Computed values

Calculations on MnRuNiAl [#216] with MACE-MPA-0 (machine-learned potential) yield a frequency of the lowest Γ-point optical mode (negative values denote imaginary frequencies) of 192.7 cm⁻¹.
Calculations on PdNi [#12] with DFT (PBEsol) yield a frequency of the lowest Γ-point optical mode (negative values denote imaginary frequencies) of 106.5 cm⁻¹.
Calculations on SrAg2SbAs [P4/nmm] with PET-MAD-S 1.6 (machine-learned potential) yield a frequency of the lowest Γ-point optical mode (negative values denote imaginary frequencies) of 21.42 cm⁻¹.
Calculations on Hf$_2$PtSi$_2$ [#127] with DFT (PBEsol) yield a frequency of the lowest Γ-point optical mode (negative values denote imaginary frequencies) of 81.07 cm⁻¹.
Calculations on Au$_4$Ag$_7$Sb [#12] with PET-OMAD-S (machine-learned potential) yield a frequency of the lowest Γ-point optical mode (negative values denote imaginary frequencies) of 40.47 cm⁻¹.
Calculations on TaRuSi [#11] with MACE-MPA-0 (machine-learned potential) yield a frequency of the lowest Γ-point optical mode (negative values denote imaginary frequencies) of 73.16 cm⁻¹.
With DFT (PBEsol), we obtain for CaZnTeO5 [C2/c] a frequency of the lowest Γ-point optical mode (negative values denote imaginary frequencies) of 34.11 cm⁻¹.
Calculations on LaAuAsH [P3m1] with PET-OMat-S (machine-learned potential) yield a frequency of the lowest Γ-point optical mode (negative values denote imaginary frequencies) of 81.34 cm⁻¹.